{"compound": "Si7C7H9", "space_group": "C2/m, no. 12", "method": "HSE", "computed energy gap [eV]": 4.04}